## PdNi$_5$ (P$\bar{3}$m1)
DFT (LDA) results
D(E) averaged from about 0.2 eV below to about 0.2 eV above E$_F$: 1.757 states/eV per atom
spin polarisation of the electronic states near the Fermi level: -76.97 %
maximum site-projected spin moment: 0.686 Bohr magnetons

## TiSiGe (P2/c)
DFT (PBEsol) results
computed band gap: 0.00 eV

## Ca2Pd2AsP (Cm)
SOGGA results
D(E) averaged from about 0.4 eV below to about 0.4 eV above E$_F$: 0.451 states/eV per atom

## ScCo$_2$Mg (Cmcm)
hybrid DFT (HSE06) results
D(E) averaged from about 0.4 eV below to about 0.4 eV above E$_F$: 0.427 states/eV per atom